formula  symmetry  method  remark  result
RbLiSnCl6  P312, #149  r²SCAN  doubtful  directionally averaged hole effective mass (harmonic mean) 5.629 m0
GaAlS3  Pnma, #62  r²SCAN  -  directionally averaged hole effective mass (harmonic mean) 2.665 m0
KBa2SbO  C2/m, #12  PBEsol  doubtful: the gap is so narrow that the bands may be inverted  directionally averaged hole effective mass (harmonic mean) 0.144 m0
SrCaNH  Imma  PBEsol  doubtful  directionally averaged hole effective mass (harmonic mean) 3.013 m0
InAl5P2As4  P1  r²SCAN  -  directionally averaged hole effective mass (harmonic mean) 0.296 m0
CaAgAuGeS4  C2  r²SCAN  -  directionally averaged hole effective mass (harmonic mean) 0.498 m0
CdBr2  P63mc  mTASK  doubtful  directionally averaged hole effective mass (harmonic mean) 1.360 m0
In3Ga3NP4As  P1, #1  HSE06  -  directionally averaged hole effective mass (harmonic mean) 0.211 m0; ΔE_mix vs. R3 In6NP4As and R3 Ga6NP4As -11.46 meV/atom